Simulation summary

Within r2SCAN, trigonal ordered ZnZr0.9375Ti0.0625N2 (P3m1, no. 156) is found to have an enthalpy of formation of -1.1 eV per atom.